We ran r2SCAN on a Ga atom (bonded to 4 O; 2.47 Å from the defect) at interstitial H (charge -1; as a hydroxyl; nearest metals Ga at 2.5 Å, Ga at 2.6 Å, Zn at 2.6 Å, In at 2.7 Å and Ga at 2.8 Å) in amorphous InGaZnO4 (cooled at 270 K/ps) (remark: not checked against measurements; a learned potential made the glass; it may ionize in a larger cell; metals trap two of the electrons, and in HSE06 such forms are almost never as stable as charge +1; includes a lasting rearrangement of the glass; without the cell's charged background, about 0.2 eV higher per unit of positive charge; with the core hole its sign may differ) and found that its initial-state Ga 1s binding-energy shift (relative to its element's mean in the defect-free film) is 0.51 eV and its initial-state Ga 1s binding-energy shift (relative to the same atom without the defect) is 0.45 eV.
When a Ga atom (neighbours O at 1.80, 1.84 and 1.86 Å; H at 1.60 Å; nearest metal In at 2.83 Å; 1.6 Å from the defect) at an O vacancy holding one H (charge +1; as H on metal; the missing O was bonded to 2 Ga and 1 Zn; nearest metals Ga at 1.7 Å, Ga at 1.9 Å, Zn at 2.0 Å, In at 3.2 Å and Zn at 3.4 Å) in amorphous In-Ga-Zn oxide (In:Ga:Zn = 1:1:2) is calculated with r2SCAN (remark: not checked against measurements; a learned potential made the glass; without the cell's charged background, about 0.2 eV higher per unit of positive charge; with the core hole its sign may differ), the initial-state Ga 1s binding-energy shift (relative to its element's mean in the defect-free film) is 0.39 eV and the initial-state Ga 1s binding-energy shift (relative to the same atom without the defect) is 0.67 eV.
When a Ga atom (bonded to 4 O; 2.26 Å from the defect) at interstitial H (charge -1; as a hydroxyl; nearest metals Ga at 2.3 Å, Zn at 2.4 Å, Zn at 2.5 Å, Zn at 2.6 Å and Zn at 2.6 Å) in amorphous In-Ga-Zn-O (In:Ga:Zn = 1:3:6) is calculated with r2SCAN (remark: not checked against measurements; a learned potential made the glass; metals trap two of the electrons, and in HSE06 such forms are almost never as stable as charge +1; includes a lasting rearrangement of the glass; without the cell's charged background, about 0.2 eV higher per unit of positive charge; with the core hole its sign may differ), the initial-state Ga 1s binding-energy shift (relative to its element's mean in the defect-free film) is 0.08 eV and the initial-state Ga 1s binding-energy shift (relative to the same atom without the defect) is -0.37 eV.
We ran r2SCAN on a Ga atom (bonded to 4 O; to 5 O without the defect; 2.35 Å from the defect) at interstitial H (charge +1; as a hydroxyl; nearest metals Ga at 2.3 Å, Ga at 2.3 Å, Ga at 2.5 Å, Ga at 2.9 Å and In at 3.2 Å) in amorphous In-Ga mixed oxide with a molar In-to-Ga ratio of 1:1 (remark: not checked against measurements; a learned potential made the glass; without the cell's charged background, about 0.2 eV higher per unit of positive charge; with the core hole its sign may differ) and found that its initial-state Ga 1s binding-energy shift (relative to its element's mean in the defect-free film) is 0.43 eV and its initial-state Ga 1s binding-energy shift (relative to the same atom without the defect) is 0.38 eV.
We ran r2SCAN on a Ga atom (neighbours O at 1.80, 1.84, 1.85 and 1.88 Å; nearest metal In at 3.01 Å) in amorphous In-Ga-Zn-O (In:Ga:Zn = 1:3:2) (defect-free, quenched sample 5) (remark: not checked against measurements; a learned potential made the glass) and found that its initial-state Ga 1s binding-energy shift (relative to its element's mean in the defect-free film) is 0.10 eV.
We ran r2SCAN on a Ga atom (bonded to 4 O; 3.66 Å from the defect) at an O vacancy holding two H (charge 0; as two H on metals; the missing O was bonded to 3 Ga; nearest metals Ga at 1.7 Å, Ga at 1.9 Å, Ga at 2.1 Å, Ga at 2.9 Å and Ga at 3.2 Å) in amorphous-phase Ga$_{2}$O$_{3}$ (remark: not checked against measurements; a learned potential made the glass; with the core hole its sign may differ) and found that its initial-state Ga 1s binding-energy shift (relative to its element's mean in the defect-free film) is 0.20 eV and its initial-state Ga 1s binding-energy shift (relative to the same atom without the defect) is 0.08 eV.